We ran r²SCAN on a Si dangling bond (backed by one Ge, one O and one Si) with added CH3 near the interface of HfO2/SiO2 on Si0.75Ge0.25(001) strained to Si (0.6 Å into the Si0.75Ge0.25 from interface 1, the upper (001) face of Si0.75Ge0.25 against SiO2) (remark: one site in one model; shallow levels aren't counted; a lower structure may be missing) and found that its stable charge from the valence band maximum to the conduction band minimum of Si0.75Ge0.25 is 0.00 e.
When an O vacancy near the interface of SiO2 on Si0.75Ge0.25(001) at the in-plane lattice constant of Si (2.7 Å into the amorphous SiO2 from interface 1, at a site bonded to 2 Si) is calculated with r²SCAN (remark: one site in one model; shallow levels aren't counted), the stable charge from the valence band maximum to the conduction band minimum of Si0.75Ge0.25 is 0.00 e.